Calculated properties

Crystal	Space group	Case	Theory	Remark	Result
ordered In0.5Al0.5Se	I4/mcm	(100) surface, film 8.1 angstroms in thickness	HSE06	doubtful	density of states within about 0.2 eV of the Fermi energy 0.079 states/eV per atom
BaCaIrGa	R3m	(11-20) surface, 8.6 Å film	r2SCAN+D3(BJ)-ATM+SOC	-	density of states within about 0.2 eV of the Fermi energy 0.624 states/eV per atom
ZnCd3As4O14	P1	-	HSE06	-	calculated bandgap 3.72 eV
Na2SrSnCl6	R3	zinc on the sodium site (site 1 of 2), site fraction 1/8	PBEsol+U	-	total magnetization of the cell 0.998 μB; maximum local spin moment 0.388 μB
BiSb5Te9	P3m1	neutral tellurium vacancy (site 9 of 9), 45-atom cell, chemical potentials of the pure elements	optB88-vdW	doubtful: it includes the strain energy of another functional's geometry	E_f 1.63 eV
MgLaRu	P-62m	(10-10) surface, film 6.3 angstroms in thickness	r2SCAN	-	density of states within about 0.2 eV of the Fermi energy 0.597 states/eV per atom
GaAl4InP3Sb3	Pm	-	r2SCAN	-	theoretical density 4.089 g/cm^3; mean NN distance 2.474 Å; length of lattice vector a 5.847 Å; lattice parameter b 4.160 Å; c-axis lattice parameter 12.53 Å; ∠(a, c) of the conventional cell 90.18 deg
Sr2NbO4	I4/mmm	zirconium on the niobium site, site fraction 1/5	PBEsol	-	substitution energy -2.06 eV
In3GaN2As2	Cm	(010) surface, 7.7 Å film	r2SCAN	-	E_vac − E_VBM 5.20 eV
PtGeSb	P21/c	(001) surface, 5.8 Å film	LDA	-	E_vac − EF 4.56 eV
MgPbSnSe3	P3m1	(11-20) surface, film 6.2 angstroms in thickness	HSE06	-	calculated minimum direct band gap 1.040 eV
Ca4La	R-3m	neutral calcium vacancy (next to 12 Ca), simulation box of 35 atoms	r2SCAN	-	mean outward NN displacement Δr around the defect -0.015 Å; displacement d_max of the most displaced host atom 0.164 Å
InGaSSe	Pmn21	-	PBEsol	-	electron effective mass 0.21 m_0
Bi2Te3-type In2Te3	R-3m	sodium on the indium site, site fraction 1/14	r2SCAN	doubtful: it includes the strain energy of another functional's geometry	substitution energy 0.03 eV
Au3Sn4	C2/m	-	SevenNet-l3i5 (machine-learned potential)	-	ΔHf -0.16 eV/atom
BaSr2RhO5	Immm	-	HSE06	-	net magnetization 0.11 μB per atom
antiperovskite Cr3PtN	-	boron on the nitrogen site, site fraction 1/8	PBEsol	doubtful	relative change in volume per atom 0.781 %
In4Ga3Sb7	Imm2	neutral Ga vacancy (site 3 of 3), 28-atom cell, from the pure elements	optPBE-vdW	doubtful: it includes the strain energy of another functional's geometry	E_f 1.74 eV
ordered TaAs1.5P0.5	C2/m	antimony on the arsenic site (8-fold site), site fraction 1/18	r2SCAN+SOC	-	density of states within about 0.4 eV of the Fermi energy 0.126 states/eV per atom
AuIn8	I4/mmm	(101) surface, film 8.2 angstroms in thickness	WC	doubtful	density of states within about 0.2 eV of the Fermi energy 0.378 states/eV per atom
MnFe2Ge	Fm-3m	(110) surface, film 7.9 angstroms in thickness	HSE06	-	net magnetization 2.26 μB per atom
AgIn3Sb2Te2	P-4m2	neutral antimony-on-silver antisite defect, simulation box of 32 atoms	HSE06	-	calculated widest gap in the density of states around EF 0.362 eV; calculated electronic gap between occupied and empty levels 0.000 eV
ZrTi2V2N5	I4/mmm	(001) surface, 10.6 Å film	TM	doubtful: it includes the strain energy of another functional's geometry	surface energy σ 1.47 J m-2
Sr3Al2Ge4	C2/m	zinc on the aluminum site, site fraction 1/6	HSE06	doubtful: it includes the strain energy of another functional's geometry	substitution energy 0.36 eV